Formula & Space group & Case & Theory & Remark & Result \\
\hline
non-crystalline In–Ga–Zn oxide with [In]:[Ga]:[Zn] = 2:3:1 & - & Ga atom (bonded to 4 O; 3.30 Å from the defect) at interstitial H (charge -1; as a hydroxyl; nearest metals Ga at 2.3 Å, In at 2.7 Å, In at 2.8 Å, In at 3.1 Å and Ga at 3.2 Å) & HSE06 on r²SCAN geometries & such values missed their lab check; a learned potential made the glass; it may ionize in a larger cell; metals trap two of the electrons, and in HSE06 such forms are almost never as stable as charge +1 & gallium-71 quadrupolar coupling C_Q 19.6 MHz \\
hydroxylated α-Al$_2$O$_3$ (0001) facet with bridge-bonded OH at a surface concentration of 15.3/nm² & - & surface Al atom (bonded to 6 O, and to Al of the adsorbate; 3.1 Å below the adsorbate-free surface's top heavy atom) beside the adsorbed product of the step O-H* + (O)2AlEt* → (O)3Al* + C2H6 (earlier: AlEt3 monomer binds at O-H and loses Et as C2H6, then the grafted group loses Et as C2H6 to another O-H), at a coverage of 0.73/nm² & HSE06 ΔSCF on r²SCAN+rVV10 geometries & its lab check passed, but had no case like this; the product may have lower forms & Al 2p3/2 binding energy shift relative to the substrate peak 0.10 eV \\
the gas-phase oxidative addition Ru(chd)(CO)2 + H2S → RuH(chd)(SH)(CO)2 & - & chd: 1,3-cyclohexadiene & transition-state theory with Eckart tunneling on PBE0-D3(BJ)//ωB97X-D3(BJ) & the same calculation in ωB97M-V missed its lab check on rates; overstated, as the saddle lies below the reactants; may be far slower at low pressure & log10(k$_∞$/cm³ molecule⁻¹ s⁻¹) at 100 °C -10.1; log10(k$_∞$/cm³ molecule⁻¹ s⁻¹) at 200 °C -10.8; log10(k$_∞$/cm³ molecule⁻¹ s⁻¹) at 300 °C -11.3; log10(k$_∞$/cm³ molecule⁻¹ s⁻¹) at 400 °C -11.7 \\
otherwise uncovered (11$\bar{2}$0) surface of GaN & - & reaction NH3(g) + C2H5* → NH2* + C2H6(g) (exchange with a surface group; the molecule's H atom bonds to the surface group's C atom, and the rest of the molecule stays on the surface) at a surface Ga atom, neighbouring N capped by H, 1.14 nm² simulation cell & RPBE//r²SCAN+rVV10 & not checked against measurements; the barrier may be largely the molecule's release from another site & activation energy from the adsorbed state 1.95 eV; transition-state energy relative to the separated reactants 0.73 eV; activation energy of the reverse reaction starting from the adsorbed products 0.38 eV \\
Pt(PF$_3$)$_2$(ads) → Pt(PF$_3$)(ads) + PF$_3$(ads) on Pt(111) & - & - & RPBE//rev-vdW-DF2 & this method puts whole depositions too far uphill & reaction energy E$_{rxn}$, non-interacting separate adsorbates -0.01 eV \\
a-La$_2$Si$_2$O$_7$ & - & reaction Si-O + H2 → Si-H + H-O of one molecule with one Si-O bond, for one 1.63 Å Si–O bond chosen for a low-energy transition state, attacked Si bonded to 4 O, leaving O bonded to 1 Si and 2 La at 99° and 124° to that bond & r²SCAN on r²SCAN+rVV10 geometries & barely checked against measurements; a learned potential made the glass; other bonds change too; probably about 0.2 eV too low, to judge by coupled cluster on molecules; the search is unsure in glasses with a metal; the highest of 2 saddles; includes the molecule's move from another atom, where it may react more easily; a higher saddle may lie on the way & barrier to reaction from the molecule's energetically most favourable state beside the bond 0.78 eV \\
Si2N2O & Cmc21 & Co on Si's site, charge -2, spin 3/2, about C1 symmetry, nucleus: Si with 1 O at 1.56 Å and 3 N at 1.74 to 1.75 Å, 3.13 Å from the atom with the most spin & HSE06 & - & site spin magnetisation (Voronoi-cell integration) 0.008 electrons; N$_s$↑ − N$_s$↓ in the atom's PAW sphere 0.002 electrons; spin-up minus spin-down p occupation in the atom's PAW sphere 0.003 electrons; atomic d spin population ρ$_d$ (PAW sphere) 0.003 electrons \\
bare Ta(110) & - & band of the skeletal bend at CH bonded to two C and two Ta (mixed with the symmetric Ta-C stretch of CH bonded to two C and two Ta; the lower in wavenumber of 2 such; 2 modes per cell) at the reacting site after the step RuCp2 → Ru(C5H5)* + C5H5*, 1.2 nm² cell & PBEsol & not checked against measurements; the product may have lower forms & IR intensity per cell with the field normal to the surface 0.1 km/mol \\
SiO$_2$(101) (α-cristobalite, 4.9 single silanols/nm²) & - & reaction O-Ta(NMe2)4* + H2S → O-Ta(NMe2)3(SH)* + HNMe2 (co-reactant's ligand exchange; following O-H* + Ta(NMe2)5 → O-Ta(NMe2)4* + HNMe2; the grafted Ta is bonded to one O of the surface), cell area 1.63 nm² & rev-vdW-DF2//r²SCAN+rVV10 & r2SCAN+rVV10 missed its lab check on barriers; a lower path may exist & activation energy from the adsorbed state 0.12 eV; transition-state energy relative to the separated reactants -0.28 eV; E$_a$,rev (from adsorbed products) 0.85 eV; overall kinetic barrier (largest E$_{later}$ − E$_{earlier}$ over all pairs of states, counting desorption) 0.71 eV \\
bare (110)-oriented molybdenum surface & - & C atom (bonded to H and 2 C, and to 2 Mo of the surface; one of 3 alike) of intact adsorbed MgCp2, at a coverage of 0.89/nm² & r²SCAN on r²SCAN+rVV10 geometries & partly dissociated, with a bond stretched by over 18% & ground-state q$_{Bader}$(C) -0.32 e; Bader charge of C with the core hole (hole charge included) -1.17 e; adsorbate's uptake of Bader electrons in response to core ionisation (overstates the charge transfer) 0.86; max–min spread in initial-state C 1s chemical shifts among like atoms 0.14 eV \\
β-Ga$_2$O$_3$ & - & native oxygen interstitial complexed with a sulfur-on-oxygen substitution, charge 0, at a 3-fold site of O, Cs symmetry, local vibrational mode: the only one, shared by the defect's O and S & r2SCAN & its lab check passed, but had no case like this & harmonic frequency shift Δω for ³⁴S relative to ³²S at the defect's sulfur site -7.5 1/cm; change in harmonic vibrational frequency upon ¹⁸O labeling of the ¹⁶O atom of the defect -40.7 1/cm \\
HCOOH* decomposition to CHOH* and O* on the (111) face of iridium carrying 1.9 acetylacetonate groups per square nanometer & - & 1.61 nm² cell, acac: acetylacetonate & rev-vdW-DF2 & - & O–C distance in the transition state, breaking bond 1.98 angstrom; magnitude of the TS imaginary frequency with the slab atoms held fixed 325 1/cm; Bader charge on the adsorbate in the transition state (net) -0.52 e; change in forward activation energy on including zero-point energy -0.03 eV \\
monoclinic ZrO2 & P21/c & La on Zr's site next to a vacancy of O, charge +2, spin 1/2, on the O site with 3 Zr at a mean 2.09 Å, about C1 symmetry, nucleus: O with 3 Zr at 2.04 to 2.16 Å, 2.77 Å from the atom with the most spin & PBEsol on HSE06 geometries & - & a$_{iso}$(¹⁷O) -4.74 MHz; anisotropic part b of the ¹⁷O hyperfine interaction (A∥ = a$_{iso}$ + 2b) -10.4 MHz; ¹⁷O quadrupolar coupling constant C$_Q$ -1.09 MHz; site spin magnetisation (Voronoi-cell integration) 0.067 electrons \\
a 2-atom Ir cluster on bare C54-TiSi2(001) & - & lowest form found, including any reaction with the surface & PBEsol & the same calculation in r2SCAN+rVV10 missed its lab check; may include a change of the surface itself; it reacts with the surface, and a lower structure may well be missing; the thin slab distorts; the surface is metastable, as it has a lower form & E$_b$/n relative to isolated adatoms (positive = attractive) -0.03 eV \\
the reaction Cu(hfac)(cod)* → Cu(cod)* + hfac* on Al-terminated θ-CuAl2(001) precovered with 1.6 hfac per nm² & - & 1.83 nm² cell, cod: 1,5-cyclooctadiene, hfac: hexafluoroacetylacetonate & harmonic transition-state theory on RPBE//rev-vdW-DF2 & the surface itself rearranges; the layer rearranges into a higher form than its reference, and a lower one may exist; an adsorbed state may be short-lived; it may split as it lands; the barrier may be far too high, as the path may not begin at the reactant's lowest pose; may be too fast, as any rise to the separated fragments isn't counted; the reactant is unbound in this method, so this means little & log10(k$_f$/s⁻¹) at 200 °C 5.1; log10(k$_f$/s⁻¹) at 300 °C 6.6; log10(k$_f$/s⁻¹) at 400 °C 7.6 \\
N3≡Ga• dangling bond near the SiO$_2$/GaN polar-face interfaces & - & 0.7 Å into the GaN from interface 1, the Ga face, (0001), of GaN against SiO2, total charge 0, reaction: Ga• + NH3 → Ga-NH2 + H & HSE06 & one path at one site in one model; the dangling bond's spin starts on another atom; the released atom ends up bonded, not free; only one step of a longer route, starting from an intermediate; not checked against measurements & energy change from the isolated neutral dangling bond and gaseous NH$_3$ to the initial state -1.19 eV; E$_{TS}$ − E(DB⁰) − E(NH$_3$, gas) 0.34 eV; energy of the final state with respect to the neutral dangling bond plus free NH$_3$ 0.05 eV \\
amorphous InZnO_x (In/Zn = 2/1) & - & O atom (bonded to 3 In and 1 Zn; 3.26 Å from the defect) at interstitial H (charge +1; as a hydroxyl; nearest metals Zn at 2.4 Å, In at 2.8 Å, In at 2.8 Å, In at 2.9 Å and In at 3.2 Å) & LAK on r²SCAN geometries & such values missed their lab check; a learned potential made the glass & C_Q (e²qQ/h) of ¹⁷O -3.03 MHz \\
wurtzite AlN & P6$_3$mc & aluminum vacancy complexed with a hafnium-on-aluminum substitution, charge -1, spin 1/2, about C1 symmetry, nucleus: N with 4 Al at 1.88 to 1.90 Å, 2.89 Å from the atom with the most spin & HSE06 & - & ¹⁴N Fermi contact hyperfine constant 4.21 MHz; dipolar hyperfine coupling T of ¹⁴N (A∥ = A$_{iso}$ + 2T) 1.94 MHz; e²Qq/h (¹⁴N) -0.05 MHz; site spin magnetisation (Voronoi-cell integration) 0.033 electrons; N$_s$↑ − N$_s$↓ in the atom's PAW sphere 0.002 electrons; spin-up minus spin-down p occupation in the atom's PAW sphere 0.024 electrons \\
non-crystalline In–Ga–Zn oxide with [In]:[Ga]:[Zn] = 3:2:1 & - & O atom (bonded to 1 In, 1 Ga and 1 Zn at 1.85 to 2.08 Å), pristine, quenched model 7 & HSE06 on r²SCAN geometries & such values missed their lab check; a learned potential made the glass & C_Q (e²qQ/h) of ¹⁷O 6.03 MHz \\
perovskite SrZrO3 with 1 Mg for Zr and 2 Ta for Zr in 8 formula units & - & lowest arrangement found, stress-free, space group P-1, pseudocubic axes a ≤ b ≤ c, single domain at 0 K and fixed strain & PBEsol & the same calculation in r2SCAN+rVV10 missed its lab check & lowest principal static dielectric constant 34.5; principal static dielectric constant ε$_2$ (ε$_1$ ≤ ε$_2$ ≤ ε$_3$) 37.9; largest principal static dielectric constant 48.2 \\
clean (100)-oriented silver surface & - & recoil ejection of Ag from the surface, outward normal kick, outermost Ag site with 8 Ag-Ag bonds to the surface, 1.33 nm² surface cell at 0 K & r2SCAN & - & mean length of its Ag–Ag bonds with the surface prior to the kick 2.87 angstrom; Bader charge on the kicked Ag atom before the kick -0.02 e; mean Bader charge ⟨q_Ag⟩ of its bonding partners before the recoil 0.00 e \\
HfZrO$_4$ & Pc & oxygen vacancy complexed with a gallium-on-hafnium substitution, 2Hf+1Zr-coordinated O site (mean 2.11 Å), net spin polarization 0 μB in the -1 charge state and 1 μB in the -2 charge state & r2SCAN & such energies were too low in their lab check & vertical photoionisation energy for electron release from charge state -2 1.03 eV \\
gaseous Me2O & - & name: dimethyl ether & binary-encounter-Bethe (BEB) theory on G0W0 levels//ωB97X-D3(BJ) & not checked against measurements & total electron ionization cross section at 12 eV 0.141 Å²; total electron ionization cross section at 15 eV 0.675 Å²; total electron ionization cross section at 20 eV 2.23 Å²; total electron ionization cross section at 30 eV 4.83 Å²; total electron ionization cross section at 50 eV 7.17 Å²; total electron ionization cross section at 70 eV 7.79 Å² \\
monoclinic HfO2 & P21/c & Sn on Hf's site next to interstitial H, net spin 0 μB at charge -1 and 1 μB at charge -2, in a metastable form at charge -1 & HSE06 & one charge is never the lowest (negative U); the pair isn't bound at some charges & E(−1/−2) - E$_{VBM}$ 4.91 eV; E$_{CBM}$ - E(−1/−2) 0.81 eV \\
decomposition of Rh(C$_2$H$_4$)$_2$* to Rh(C$_2$H$_4$)* + C$_2$H$_4$* on AlCl-covered Al/Rh-terminated RhAl(110) at 5.9 AlCl/nm² & - & supercell area of 1.01 nm² & optB88-vdW//rev-vdW-DF2 & the same calculation in rev-vdW-DF2 missed its lab check on clean surfaces' barriers; an adsorbed state may be short-lived; the barrier may be too high, as the path starts above the reactants' lowest state; the layer rearranges into a higher form than its reference, and a lower one may exist; the barrier may be too low, as DFT didn't follow the whole path & reverse reaction barrier with respect to separately adsorbed products 3.28 eV \\
Zn_2 cluster on W(110) with a 1/2 ML (2×1) O overlayer in threefold hollows & - & most favorable adsorption geometry found, cluster unreacted with the surface & RPBE & the same calculation in r2SCAN+rVV10 missed its lab check & E$_b$/n relative to isolated adatoms (positive = attractive) 0.11 eV; adatom detachment energy (one atom, final state an isolated adatom) 0.22 eV; ΔE per atom relative to bulk metal 0.27 eV; binding energy per atom relative to free atoms (positive = bound) 0.47 eV \\
4H-SiC & P6$_3$mc & boron-on-carbon substitution complexed with an aluminum-on-silicon substitution, most stable configuration of each charge state & DD-r²SCAN & not checked against measurements & lowest of the three principal elastic dipole components, charge +4, Fermi level pinned to the VBM (positive = lattice dilation) -10.3 eV; elastic dipole P$_{mid}$ (intermediate eigenvalue, positive for outward expansion of the crystal), charge +4, E$_F$ = VBM 6.4 eV; P$_{max}$(q = +4, E$_F$ = E$_{VBM}$), largest eigenvalue of the elastic dipole tensor (positive = expansion) 6.4 eV \\
Si-I & - & aluminum interstitial defect, charge state +2, 1 unpaired electron, free-carrier scattering neglected & HSE06 (partly with r²SCAN force constants) + T-matrix and Boltzmann transport & the same calculation in r2SCAN missed its lab check on dopants that give free carriers; leaves out scattering by the defect's spin or reorientation & defect density threshold for 10% suppression of κ$_{ph}$ at T = 300 K 1.4e+19 cm^-3; defect density threshold for 50% suppression of κ$_{ph}$ at T = 300 K 2.9e+20 cm^-3 \\
aqueous cleavage of the Si-N bond of SiCl(OH)2-NHSiH3 (a cluster model of nitride with leftover Cl) by HF with H3PO4 & - & 3 more waters included explicitly, 1 mol dm⁻³ etchant with its components already associated, proceeds associatively & ωB97M-V/C-PCM//B3LYP-D4 & this method missed its lab check; the change with temperature is unreliable; ωB97M-V's Si-N barriers are far below those from measured etch rates & log10 of the pseudo-first-order Eyring rate constant per bond in s⁻¹ at 80 °C and 1 mol/L preassociated etchant 3.4; log10 of the pseudo-first-order Eyring rate constant per bond in s⁻¹ at 160 °C and 1 mol/L preassociated etchant 3.3 \\
6-layer stack of BN in Ab Bc Ab Bc Ca Ab stacking & - & registry given bottom first, anions in caps & optB86b-vdW & not checked against measurements & calculated E$_g$ 4.03 eV \\
Ti(C$_6$H$_6$)$_2$/NH$_3$/H$_2$ thermal ALD of TiN (dosed in that order) on N/Ti-terminated TiN(100) & - & doses: 10 Pa for 2 s then 100 Pa for 10 s then 100 Pa for 10 s, with 5 s purges & a mean-field microkinetic model on optB88-vdW//rev-vdW-DF2 (worse than guessing on published processes) & this model missed its lab check; the model lacks some of a nitride's states, so a lack of growth may be false; growth from the precursor alone may be false; the model has no sink for the precursor's carbon, so any that stays limits growth; self-limited growth & net N GPC at 300 °C 1.4 atoms/nm²; net Ti GPC at 300 °C 1.4 atoms/nm²; net N GPC at 400 °C 1.3 atoms/nm²; net Ti GPC at 400 °C 1.3 atoms/nm² \\
rutile (TiO$_2$) & - & oxygen vacancy, total magnetic moment 0 μB for q = +2 and 1 μB for q = +1 & DD-r²SCAN & depends on the cell's size; such values missed their lab check & vertical photoionisation energy for electron release from charge state +1 1.20 eV \\